Calculated properties

r²SCAN+rVV10 run on Sb4Se3S3, sheet (remark: doubtful) finished: E_vac − E_CBM = 3.8 eV
DFT (LDA) run on Co2Ag3Cu (P2/m, No. 10) finished: atomic volume = 13 Å^3/atom
DFT-PBEsol run on Bi2FeAlO6 (R-3, No. 148), (0001) in-plane biaxial strain of +2%, no out-of-plane cell relaxation finished: highest spin moment of any atom = 3.939 μ_B
DFT-PBE run on ZrFe4P2 (P4_2/mnm, No. 136) finished: atomic volume = 12 Å^3/atom